## scheelite SrWO4(101) slab, 9.8 Å slab
vdW-DF-C09 results
calculated Eg^dir: 4.681 eV